Simulation summary

PBE0-D3(BJ) gives gaseous Ca(triaz)2 (triaz: 1,3-diisopropyltriazenido) a Ca-N distance (centre to ligand) of 2.328 Å, an intrinsic atomic orbital charge on the central Ca of 1.63 e and a Bader charge on the central Ca of 1.61 e.